BaSr$_{2}$Al$_{4}$O$_{9}$ (space group No. 166) by vdW-DF-cx => calculated bandgap energy 3.6 eV
Cu$_{4}$MnSe$_{4}$ (space group No. 121) by HSE06 => E$_{f}$ -0.3 eV atom⁻¹
HfPb2GeO8 (space group Immm) by r2SCAN => average electron effective mass 0.21 m_0
cesium hexafluorotitanate (space group No. 164) by revPBE0+SOC => calculated minimum vertical band gap 8.044 eV